Computed values

We ran r²SCAN on HSE06 geometries on Ga on Si's site in 4H-SiC (space group P63mc) (4H polytype, charge 0, spin 1/2, on the hexagonal site of Si, about C1 symmetry, nucleus: C with 4 Si at 1.89 to 1.91 Å, 2.98 Å from the atom with the most spin) (remark: in a test radical the isotropic part was over 25% off the all-electron value) and found that its carbon-13 contact hyperfine coupling is 11.0 MHz and its dipolar part of the ¹³C hyperfine interaction, (A∥ − A_iso)/2 is 7.36 MHz.